Computed values

Task: estimate the LDA result for LaAgF₄ (P4/mmm).
Answer: calculated smallest direct gap 2.446 eV